Crystal	Space group	Method	Result
Zr3Co2Zn3	P-62m	r²SCAN	d(log moment)/d(log volume) 3.74; hydrostatic bulk modulus 115 GPa
Fr2OsBr6	Fm-3m	r2SCAN+rVV10	V/N 34.2 Å³ per atom